{"formula": "Cr2B", "sg": "Fddd", "xc": "PBE", "density [g/cm³]": 6.76, "energy above competing phases [meV/atom]": -2, "cohesive energy [eV/atom]": 5.21, "states at Fermi level [per eV per atom]": 0.94, "expt.": "density = 6.58 g/cm³ (orthorhombic)"}
{"formula": "CaMnCl6", "sg": "R3", "xc": "r2SCAN+U", "formation energy [eV/atom]": -1.61}
{"formula": "Zr6CoAl2", "sg": "P-62m", "xc": "r2SCAN", "remark": "the magnetic order is undecided", "largest atomic moment [μB]": 0.11, "magnetisation [T]": 0.08, "size of the spin polarisation at Fermi level [%]": 12, "lead of parallel spins over the best other order [meV per magnetic atom]": 2}
{"formula": "MoOsIr", "sg": "P21/m", "xc": "r2SCAN", "Young's modulus [GPa]": 538}